Simulation summary

We ran r2SCAN+rVV10 on a short-circuited TiN(111)/Hf₀.₅Zr₀.₅O₂(001)/TiN(111) capacitor with a polar Pca2_1 film and N-terminated electrodes (8 cation planes thick, ordered alloy, rock-salt TiN strained to the film, abrupt single-domain model, polarization relative to cubic fluorite, planes numbered from the interface the polarization points away from) (remark: not checked against measurements; an electrode reconstructed) and found that its density of states at the Fermi level in cation plane 1 is 0.00021 per eV per cation, its density of states at the Fermi level in cation plane 2 is 1.1e-05 per eV per cation, its density of states at the Fermi level in cation plane 3 is 9.4e-07 per eV per cation, its density of states at the Fermi level in cation plane 4 is 4.5e-07 per eV per cation, its density of states at the Fermi level in cation plane 5 is 3.5e-06 per eV per cation and its density of states at the Fermi level in cation plane 6 is 3.2e-05 per eV per cation.